intermediate in the aqueous cleavage of the Al-P bond of AlCl2(H2O)-PH2 (a cluster model of AlP) by acid hydrolysis with H3O⁺, 3 further explicit waters, etchant at 1 mol/L, hydrolysis; at this point: with the bond whole and no new group other than water on the metal | B3LYP-D4/C-PCM | internuclear distance of the scissile Al–P bond to the leaving group: 2.545 angstrom